Computed values

| Compound | Symmetry | Theory | Result |
|---|---|---|---|
| tetragonal Ce1 K1 O4 Ti1 | P4/nmm | r2SCAN+U | conduction-band density-of-states effective mass 2.0 m₀; effective density of states in the conduction band at 300 K 7.3e+19 cm⁻³; energy of the next same-spin conduction band above the lowest conduction band 0.00 eV; separation between E$_c$↑ and E$_c$↓ 0.02 eV; m$_h$* 5.5 m₀; m$_h$* (DOS) 3.2 m₀ |
| Li3ScI6 | C2 | r2SCAN+rVV10 | conduction-band density-of-states effective mass 5.7 m₀; effective density of states in the conduction band at 300 K 3.5e+20 cm⁻³; energy separation between the two lowest conduction bands 0.01 eV; m$_h$* 1.4 m₀; m$_h$* (DOS) 3.1 m₀; effective valence band density of states (300 K) 1.3e+20 cm⁻³ |